Simulation summary

formula	symmetry	case	theory	electron DP constant [eV]
CaSnF4	P4/mmm	-	strained cells' levels (r2SCAN, without spin-orbit coupling)	3.4
TiCu2Se3	C2/m	-	strained cells' levels (r2SCAN, without spin-orbit coupling)	1.2
ScBiSe3	P21/m	-	strained cells' levels (r2SCAN, without spin-orbit coupling)	1.8
CuAlSeS	I212121	-	strained cells' levels (r2SCAN, without spin-orbit coupling)	5.0
tetradymite-type Bi2Te2Se	R-3m	temperature: 600, bands: hse06, carriers: electrons, doping: 19	strained cells' levels (r2SCAN, without spin-orbit coupling)	4.5
Be2GeSiAs4	I-4	-	strained cells' levels (r2SCAN, without spin-orbit coupling)	0.7
ZnGaAlO4	Imma	-	strained cells' levels (r2SCAN, without spin-orbit coupling)	7.9
GaZn2CuTe4	I-42m	-	strained cells' levels (r2SCAN, without spin-orbit coupling)	5.1
chalcopyrite SnZnP2	I-42d	temperature: 600, bands: hse06, carriers: electrons, doping: 19	strained cells' levels (r2SCAN, without spin-orbit coupling)	6.4
CdSbP	C2	temperature: 600, bands: hse06, carriers: electrons, doping: 19	strained cells' levels (r2SCAN, without spin-orbit coupling)	3.6
CdMgO2	R-3m	-	strained cells' levels (r2SCAN, without spin-orbit coupling)	4.1
AuGaTeS	Cc	-	strained cells' levels (r2SCAN, without spin-orbit coupling)	1.1
BeZn3S4	R3m	-	strained cells' levels (r2SCAN, without spin-orbit coupling)	6.8
MgSb2Te4	R-3m	-	strained cells' levels (r2SCAN, without spin-orbit coupling)	2.2
Cd5OS4	I-4m2	-	strained cells' levels (r2SCAN, without spin-orbit coupling)	3.2
Bi3YTe6	R3m	-	strained cells' levels (r2SCAN, without spin-orbit coupling)	3.3
Mg5SeS4	I4/m	temperature: 600, bands: hse06, carriers: electrons, doping: 19	strained cells' levels (r2SCAN, without spin-orbit coupling)	2.5
HgCu2SiSe2S2	C2	-	strained cells' levels (r2SCAN, without spin-orbit coupling)	5.4
BiSb3S6	P21/m	-	strained cells' levels (r2SCAN, without spin-orbit coupling)	2.5
Bi2Sr2Te5	P-3m1	-	strained cells' levels (r2SCAN, without spin-orbit coupling)	3.2
chalcopyrite GaCuS2	-	-	strained cells' levels (r2SCAN, without spin-orbit coupling)	7.0
Zn4RbP3	P4/mmm	-	strained cells' levels (r2SCAN, without spin-orbit coupling)	6.1
In2TeSe	P-6m2	-	strained cells' levels (r2SCAN, without spin-orbit coupling)	4.3
La2GeCl2	P-3m1	temperature: 900, bands: hse06, carriers: electrons, doping: 19	strained cells' levels (r2SCAN, without spin-orbit coupling)	2.2